DFT results

B-tantalum pentoxide (C2/c), Ge(Ta), in the growth limit that most favours this defect | r2SCAN with HSE06 band edges | formation energy at the VBM for charge state +1: 1.78 eV | formation energy at the VBM for charge state 0: 2.33 eV | formation energy at the VBM for charge state -1: 3.37 eV